Calculated properties

Within AM05, NbCo (space group No. 221) (uniaxial strain ∥ [111]: +0.5%) is found to have a total magnetic moment per atom of 0.00 μB per atom.